transition-state theory on r2SCAN+rVV10 (no better than guessing on published processes) run on bare W(110) vs. amorphous Si3N4 (4.3 nm⁻² NH2, 4.3 nm⁻² NH), initial uptake of MoOF4 with no inhibitor, P_prec = 10 Pa (remark: this method missed its lab check on sticking probabilities; first steps on ideal surfaces, not a film's selectivity; one patch of a glass that a learned potential made; the slab has a lower form; this approach missed its lab check on selectivity; uptake on W(110) may be too high) finished: log10 of the uptake selectivity for W(110) over Si3N4 (ratio of rates) at 250 °C = 0.0, log10 of the uptake selectivity for W(110) over Si3N4 (ratio of rates) at 400 °C = 0.0, log10 of the uptake selectivity for W(110) over Si3N4 (ratio of rates) at 550 °C = 0.1